Simulation summary

* α-cristobalite SiO2(101) with 4.9 single silanols per nm², band of the antisymmetric Si-O stretch of OH bonded to Si (one mode per cell) at the reacting site before the step Si-O-H* + HfCl4 → Si-O-HfCl3* + HCl (earlier: SiCl4 binds at O-H and loses Cl as HCl, then H2O replaces the grafted group's Cl with OH, releasing HCl (three times)), 1.6 nm² cell: r2SCAN+rVV10 mean length of the stretching bonds 1.623 Å, Cartesian force constant between the bond's two atoms (along the bond) 28.0 eV/Å²